Computed values

the aqueous cleavage of the Ga-As bond of Ga(OH)2(H2O)-AsH2 (a cluster model of GaAs) by water, 3 further explicit waters, in pure water, hydrolysis
functional: ωB97M-V/SMD//B3LYP-D4
remark: this method missed its lab check; includes the metal's uptake of water; the metal may hold too few waters
relative Gibbs energy of the pre-reactive complex (25 °C, separated reactants as zero): 0.4 kJ/mol
Gibbs free energy of the first transition state (H transfer) relative to the separated reactants at 25 °C: 76.9 kJ/mol
Gibbs free energy of the intermediate (bond intact, no new ligand other than water on the metal) relative to the separated reactants at 25 °C: 30.1 kJ/mol
G_rel of the product complex (25 °C, reference: infinitely separated reactants): 1.5 kJ/mol

Nb-N bond breaking by aqueous HF etchant on surface-oxidized Nb nitride (surface cluster model NbO(OH)2-NHNbO(OH)2), 3 further explicit waters, etchant at 1 mol/L, a path on which the metal first binds the new group
functional: PBE0-D3(BJ)/SMD//B3LYP-D4
remark: this method missed its lab check; includes the metal's uptake of water; the metal may hold too few waters; forms with a further bridge, which can be much lower, were left out
relative Gibbs energy of the pre-reactive complex (25 °C, separated reactants as zero): -33.6 kJ/mol
ΔG(separated reactants → intermediate) at 25 °C, with the bond still intact and a new ligand other than water on the metal: -74.9 kJ/mol
relative Gibbs energy of TS2 (Nb-N cleavage and H transfer, 25 °C, separated reactants = 0): -40.6 kJ/mol
G_rel of the product complex (25 °C, reference: infinitely separated reactants): -112.8 kJ/mol

the aqueous cleavage of the Si-Si bond of Si(OH)2-Si on an edge of a ten-atom cage cut from silicon and capped with H, as on a (100) face (a cluster model of silicon) by HF, 3 further explicit waters, etchant at 1 mol/L, associative path
functional: LC-ωPBE-D3(BJ)/SMD//B3LYP-D4
remark: this method missed its lab check
relative Gibbs energy of the pre-reactive complex (25 °C, separated reactants as zero): 11.3 kJ/mol
ΔG‡(TS1) relative to separated reactants (Si–F formation + 2 H transfers, 25 °C): 60.8 kJ/mol
ΔG of the first intermediate (adduct) vs. separated reactants at 25 °C: 63.4 kJ/mol
ΔG(separated reactants → Int2) at 25 °C, with the bond cleaved and a new substituent on the central atom: 67.6 kJ/mol
relative free energy of TS3 (2 H transfers, 25 °C, isolated reactants = 0): 66.0 kJ/mol
G_rel of the product complex (25 °C, reference: infinitely separated reactants): -75.1 kJ/mol

oxidative attack of aqueous H2O2 on the Si–Ge bond of the Si(OSiH3)3-GeH3 cluster used to model SiGe below its native oxide, 3 further explicit waters, etchant at 1 mol/L, multistep oxidation
functional: ωB97M-V/C-PCM//B3LYP-D4
remark: this method missed its lab check
relative Gibbs energy of the pre-reactive complex (25 °C, separated reactants as zero): 39.3 kJ/mol
free energy of the adduct intermediate relative to the isolated reactants at 25 °C: 100.0 kJ/mol
Gibbs energy of the second transition state relative to the separated reactants (Ge-O forms, Si-Ge breaks, O-O breaks and 2 H transfers, 25 °C): 115.7 kJ/mol
G_rel of the product complex (25 °C, reference: infinitely separated reactants): -440.8 kJ/mol

Si(OH)3-NH2 + 2 HF reaction in water (Si–N cleavage, silicon nitride cluster model), 3 further explicit waters, etchant at 1 mol/L, its parts already together, associative path
functional: r2SCAN-D4/SMD//B3LYP-D4
remark: this method missed its lab check
relative Gibbs energy of the pre-reactive complex (25 °C, separated reactants as zero): -16.3 kJ/mol
G_rel of the Si–F bond-forming, H-transfer transition state TS1 (25 °C, zero at separated reactants): -10.7 kJ/mol
free energy of the adduct intermediate relative to the isolated reactants at 25 °C: -49.2 kJ/mol
ΔG‡(TS2) with respect to the separated reactants for Si–N bond scission at 25 °C: -33.2 kJ/mol
G_rel of the product complex (25 °C, reference: infinitely separated reactants): -85.9 kJ/mol

aqueous Si–Ge oxidation reaction between H2O2 and the Si(GeH3)F2–GeH3 molecular cluster model of SiGe, 3 further explicit waters, etchant at 1 mol/L, multistep oxidation
functional: PBE0-D3(BJ)/SMD//B3LYP-D4
remark: this method missed its lab check
relative Gibbs energy of the pre-reactive complex (25 °C, separated reactants as zero): 31.5 kJ/mol
G_rel of the Si–O bond-forming, H-transfer transition state TS1 (25 °C, zero at separated reactants): 39.6 kJ/mol
free energy of the adduct intermediate relative to the isolated reactants at 25 °C: 37.7 kJ/mol
Gibbs energy of the second transition state relative to the separated reactants (Ge-O forms, Si-Ge breaks, O-O breaks and 2 H transfers, 25 °C): 59.1 kJ/mol
G_rel of the product complex (25 °C, reference: infinitely separated reactants): -432.1 kJ/mol

wet-etch step in which aqueous H3O⁺ breaks the Si-F bond of SiH(SiH3)2-F (a model cluster for silicon previously etched with a halogen) by acid hydrolysis, 3 further explicit waters, etchant at 1 mol/L, associative path
functional: ωB97M-V/C-PCM//B3LYP-D4
remark: this method missed its lab check; probably too high, as the hydronium must stay beside the bond
relative Gibbs energy of the pre-reactive complex (25 °C, separated reactants as zero): 42.2 kJ/mol
free energy of the adduct intermediate relative to the isolated reactants at 25 °C: 68.1 kJ/mol
Gibbs free energy ΔG at 25 °C of the second transition state, involving cleavage of the Si–F bond and 2 hydrogen transfers, referenced to infinitely separated reactants: 91.8 kJ/mol
G_rel of the product complex (25 °C, reference: infinitely separated reactants): 80.0 kJ/mol

In-O bond breaking by HF(aq) in In2O3 modeled as an In(OH)F(H2O)-OIn(OH)2(H2O) cluster, 3 further explicit waters, etchant at 1 mol/L, a path on which the metal first binds the new group
functional: r2SCAN-D4/SMD//B3LYP-D4
remark: this method missed its lab check; includes the metal's uptake of water; the metal may hold too few waters; forms with a further bridge, which can be much lower, were left out
relative Gibbs energy of the pre-reactive complex (25 °C, separated reactants as zero): -73.9 kJ/mol
ΔG_TS1 relative to the sum of the isolated reactants (In–F bond making, T = 25 °C): -52.9 kJ/mol
ΔG(separated reactants → intermediate) at 25 °C, with the bond still intact and a new ligand other than water on the metal: -103.0 kJ/mol
ΔG‡(TS2) with respect to the separated reactants for In–O bond scission at 25 °C: -62.3 kJ/mol
G_rel of the product complex (25 °C, reference: infinitely separated reactants): -67.7 kJ/mol

aqueous Si-N scission with F⁻ as the etching species (Si(NH2)3-N(CH3)SiH3 cluster for SiCN), 3 further explicit waters, etchant at 1 mol/L, associative path
functional: ωB97M-V/SMD//B3LYP-D4
remark: this method missed its lab check
relative Gibbs energy of the pre-reactive complex (25 °C, separated reactants as zero): 33.8 kJ/mol
ΔG_TS1 relative to the sum of the isolated reactants (Si–F bond making, T = 25 °C): 72.5 kJ/mol
ΔG of the first intermediate (adduct) vs. separated reactants at 25 °C: 55.0 kJ/mol
TS2 free energy referenced to the free reactants (H-transfer step, T = 25 °C): 78.7 kJ/mol
relative Gibbs energy of the adduct INT2 (25 °C, separated reactants as zero): 66.2 kJ/mol
free energy of the third transition state (Si-N bond breaking) with respect to the isolated reactants at 25 °C: 67.0 kJ/mol

the aqueous cleavage of the Ti-N bond of Ti(OOH)(OH)2-NHTi(OH)3 (a cluster model of titanium nitride in peroxide) by water, 3 further explicit waters, in pure water, hydrolysis
functional: ωB97M-V/C-PCM//B3LYP-D4
remark: this method missed its lab check; includes the metal's uptake of water; the metal may hold too few waters; forms with a further bridge, which can be much lower, were left out
relative Gibbs energy of the pre-reactive complex (25 °C, separated reactants as zero): -15.1 kJ/mol
activation free energy with respect to the isolated reactants at 25 °C (Ti–N scission with Ti–O formation and H transfer): 0.8 kJ/mol
G_rel of the product complex (25 °C, reference: infinitely separated reactants): -80.1 kJ/mol

cleavage of the B–F bond of [B(OH)2F-F]⁻ by OH⁻ in water, 3 further explicit waters, etchant at 1 mol/L, dissociative path
functional: ωB97M-V/SMD//B3LYP-D4
remark: this method missed its lab check; continuum solvation is poor at so high a charge
relative Gibbs energy of the pre-reactive complex (25 °C, separated reactants as zero): 30.9 kJ/mol
Gibbs energy of the first transition state relative to the separated reactants (B-F breaks, 25 °C): 63.9 kJ/mol
G_INT − ΣG(isolated reactants) at 25 °C for the bond-broken intermediate with the vacated site unoccupied: 34.7 kJ/mol
Gibbs free energy of TS2 (B–O bond formation with H transfer) relative to the separated reactants at 25 °C: 77.0 kJ/mol
G_rel of the product complex (25 °C, reference: infinitely separated reactants): -0.7 kJ/mol

the aqueous cleavage of the Si-N bond of Si(OH)3-NHSiF3 (a cluster model of silicon nitride) by acid hydrolysis with H3O⁺, 3 further explicit waters, etchant at 1 mol/L, associative path
functional: ωB97M-V/C-PCM//B3LYP-D4
remark: this method missed its lab check; probably too high, as the hydronium must stay beside the bond
relative Gibbs energy of the pre-reactive complex (25 °C, separated reactants as zero): 32.9 kJ/mol
ΔG_TS1 relative to the sum of the isolated reactants (Si–O bond making, T = 25 °C): 75.7 kJ/mol
free energy of the adduct intermediate relative to the isolated reactants at 25 °C: 52.6 kJ/mol
relative Gibbs energy of TS2 (Si-N cleavage and H transfer, 25 °C, separated reactants = 0): 50.6 kJ/mol
G_rel of the product complex (25 °C, reference: infinitely separated reactants): 15.2 kJ/mol

oxidation of the Ge–H bond in the germanium cluster model GeH(GeH3)2-H by ClO⁻ in water, 3 further explicit waters, etchant at 1 mol/L, one-step oxidation
functional: LC-ωPBE-D3(BJ)/SMD//B3LYP-D4
remark: this method missed its lab check
relative Gibbs energy of the pre-reactive complex (25 °C, separated reactants as zero): 30.7 kJ/mol
Gibbs energy of the transition state relative to the separated reactants (Ge-O forms, H-O forms, Ge-H breaks and O-Cl breaks, 25 °C): 152.3 kJ/mol
G_rel of the product complex (25 °C, reference: infinitely separated reactants): -312.0 kJ/mol

aqueous Si–Ge oxidation reaction between H2O2 and the Si(SiH3)2(OH)–GeH3 molecular cluster model of SiGe, 3 further explicit waters, etchant at 1 mol/L, multistep oxidation
functional: ωB97M-V/SMD//B3LYP-D4
remark: this method missed its lab check
relative Gibbs energy of the pre-reactive complex (25 °C, separated reactants as zero): 17.0 kJ/mol
ΔG of the first intermediate (adduct) vs. separated reactants at 25 °C: 76.0 kJ/mol
TS2 free energy referenced to the free reactants (H-transfer step, T = 25 °C): 79.8 kJ/mol
relative Gibbs energy of the adduct INT2 (25 °C, separated reactants as zero): 73.5 kJ/mol
Gibbs energy of the third transition state relative to the separated reactants (Ge-O forms, Si-Ge breaks, O-O breaks and 2 H transfers, 25 °C): 92.1 kJ/mol
G_rel of the product complex (25 °C, reference: infinitely separated reactants): -427.7 kJ/mol

aqueous cleavage of the Ga-O bond of Ga(OH)2(H2O)-OZn(OH)(H2O)2 (a cluster model of an oxide of In, Ga, Zn or Sn, such as IGZO or ITO) by H2O2 (keeping its O-O bond), 3 further explicit waters, etchant at 1 mol/L, a path on which the metal first binds the new group
functional: ωB97M-V/C-PCM//B3LYP-D4
remark: this method missed its lab check; includes the metal's uptake of water; the metal may hold too few waters; forms with a further bridge, which can be much lower, were left out
relative Gibbs energy of the pre-reactive complex (25 °C, separated reactants as zero): -5.3 kJ/mol
G_rel of the Ga–O bond-forming, H-transfer transition state TS1 (25 °C, zero at separated reactants): 31.3 kJ/mol
ΔG(separated reactants → intermediate) at 25 °C, with the bond still intact and a new ligand other than water on the metal: -0.5 kJ/mol
ΔG‡(TS2) with respect to the separated reactants for Ga–O bond scission at 25 °C: 41.6 kJ/mol
G_rel of the product complex (25 °C, reference: infinitely separated reactants): 5.6 kJ/mol

aqueous-phase Si–N bond scission by F⁻/NH4⁺ in the SiN_x model cluster Si(NH2)3-NH2, 3 further explicit waters, etchant at 1 mol/L, its parts already together, associative path
functional: PBE0-D3(BJ)/SMD//B3LYP-D4
remark: this method missed its lab check
relative Gibbs energy of the pre-reactive complex (25 °C, separated reactants as zero): 10.5 kJ/mol
ΔG_TS1 relative to the sum of the isolated reactants (Si–F bond making, T = 25 °C): 41.2 kJ/mol
ΔG of the first intermediate (adduct) vs. separated reactants at 25 °C: -15.6 kJ/mol
relative Gibbs energy of the adduct INT2 (25 °C, separated reactants as zero): -14.5 kJ/mol
ΔG‡(TS2) with respect to the separated reactants for Si–N bond scission at 25 °C: 3.5 kJ/mol
G_rel of the product complex (25 °C, reference: infinitely separated reactants): -52.5 kJ/mol